Computed values

PET-OMat-S+D3(BJ) (machine-learned potential) predicts that InGaAlSb3 (Cm) has a bulk elastic modulus of 47 GPa.